DFT results

At the rev-vdW-DF2 level, atomic F adsorbed on bare NiAl(110) (coverage 1.08 per nm²) shows a shortest bond from adsorbate F to surface Al of 1.70 Å.